First-principles data

SiMe3(NHSiMe3) adsorbed on hydroxylated bixbyite Y2O3(111), with 3.1 bridging OH per nm², undissociated, 0.52 molecules/nm² by r2SCAN+rVV10 -> shortest bond from adsorbate H to surface Y 2.68 Å, shortest hydrogen bond (N-H···O, from the adsorbate's H to the acceptor) 1.97 Å, largest change in N-H bond length on adsorption 0.023 Å, largest change in Si-N bond length on adsorption 0.018 Å, largest change in Si-C bond length on adsorption 0.014 Å